Computed values

* SrNi₂Al₅ in Immm, No. 71: r²SCAN L* value 76, a* value -2, b* 0.00, C* 2
* Ba2PbAmO6 in P-1: r²SCAN n(Ba 5p) per atom summed over filled states 5.9, VBM-referenced center of mass of the occupied Ba 5p partial DOS -12.09 eV, n(Pb 6s) per atom summed over filled states 1.0, VBM-referenced center of mass of the occupied Pb 6s partial DOS -7.97 eV, n(Pb 6p) per atom summed over filled states 0.9, VBM-referenced center of mass of the occupied Pb 6p partial DOS -4.52 eV
* Na₂HoTmS₄ in P2/m, No. 10: r²SCAN energy offset between the first and second valence bands 0.00 eV
* Dy₄RhCd in F4̄3m, No. 216: r²SCAN real part of the dielectric constant at a wavelength of 633 nm 2.4, Im(ε) at 633 nm 19
* Gd2Ti2O5S2 in I4/mmm: r²SCAN formation energy -3.17 eV per atom
* LaYIn2 in P4/mmm: r²SCAN L* value 83, a* value -1, b* 0.00, C* 1
* CuZnP in R3m, No. 160: r²SCAN average Cu Bader charge 0.20 e, average Zn Bader charge 0.66 e, average P Bader charge -0.86 e
* NaMnAs₂O₇ in C2, No. 5: r2SCAN+U shifted to the HSE06 gap long-wavelength refractive index 1.86, electronic part of the relative permittivity (εel) 3.45, n(589 nm) 1.92, long-wavelength birefringence 0.027, Δn(589 nm) 0.042, photon energy at which the direct absorption coefficient reaches 1 μm⁻¹ 2.94 eV
* TaFe4Sn in F-43m: r²SCAN n(Sn 5p) per atom summed over filled states 3.2, occupied Sn 5p band centre relative to EF -4.09 eV
* Nb₂VAlB₈ in P6/mmm, No. 191: r²SCAN V quadrupolar coupling magnitude 2.41 MHz, max. NQR freq. (V) 0.517 MHz, EFG tensor eigenvalue Vzz for Al 0.83 ×10²¹ V/m², EFG asymmetry parameter η at the Al site 0.00, Al quadrupolar coupling magnitude 2.94 MHz, max. NQR freq. (Al) 0.883 MHz
* Sr₂MgAu₃Ge₄ in P4̄m2, No. 115: r²SCAN C11 108 GPa, C12 40.6 GPa, C13 63.8 GPa, C33 116 GPa, C44 29.7 GPa, C66 29.1 GPa
* TlPuTeO₆ in C2/m, No. 12: HSE06 theoretical band gap 2.17 eV
* LaTaON₂ in P2₁/c, No. 14: r²SCAN volume per atom 13.2 Å3/atom
* Sr2LaPd in P4/nmm: r²SCAN formation energy -0.39 eV per atom
* FrCeS2 in R-3m: HSE06 theoretical band gap 2.81 eV
* Fe3Co5 in Fmmm: r²SCAN average Fe Bader charge 0.18 e, average Co Bader charge -0.11 e